Calculated properties

1. low-density amorphous structure of InGaZnO4 at 5.53 grams per cubic centimetre, Ga atom (with a share of the trapped electrons; neighbours O at 1.84, 1.85 and 1.89 Å; nearest metal Zn at 2.57 Å; 1.68 Å from the defect) at an O vacancy (charge 0; the missing O was bonded to 1 In, 1 Ga and 1 Zn; nearest metals Zn at 1.4 Å, Ga at 1.7 Å, In at 1.9 Å, Zn at 2.8 Å and Zn at 3.4 Å): HSE06 ΔSCF on r²SCAN geometries (remark: not checked against measurements; a learned potential made the glass) core-electron binding energy shift ΔCEBE of Ga 2p from the Ga mean in the defect-free film -0.51 eV